Computed values

At the r²SCAN level, Cu$_2$SSe (space group P3m1, trigonal) (remark: doubtful: it includes the strain energy of another functional's geometry) shows a formation energy per atom of -0.25 eV atom⁻¹.